| compound | symmetry | method | result |
|---|---|---|---|
| LiPt₆Zn | #123 | PET-OMAD-S (machine-learned potential) | elastic constant C44 110.0 GPa |
| HgZn₅Se₂Te₄ | #156 | PET-OMat-S (machine-learned potential) | elastic constant C44 17.01 GPa; Poisson's ratio (Voigt–Reuss–Hill average) 0.301; longitudinal acoustic velocity (polycrystalline average) 3.495 km s⁻¹; transverse sound velocity vt of the polycrystalline aggregate 1.866 km s⁻¹; Debye temperature from elastic constants 202.6 K |